First-principles data

According to PBE0-D3(BJ)//ωB97X-D3(BJ), the gas-phase dissociation MgCp(OSiMe3) → Mg(OSiMe3) + Cp (remark: not checked against measurements) has a D_0 of 3.43 eV.

According to ωB97M-V//ωB97X-D3(BJ), the gas-phase dissociation SbCl2(NEtMe) → SbCl2 + NEtMe (remark: not checked against measurements) has a D_0 of 2.35 eV.

According to PBE0-D3(BJ)//ωB97X-D3(BJ), the gas-phase dissociation Pt(CO)3(SMe2) → Pt(CO)3 + Me2S (remark: not checked against measurements) has a D_0 of 0.55 eV.

According to PBE0-D3(BJ)//ωB97X-D3(BJ), the gas-phase dissociation NiH(dmamp) → Ni(dmamp) + H (dmamp: 1-dimethylamino-2-methyl-2-propoxo) (remark: not checked against measurements) has a D_0 of 2.80 eV.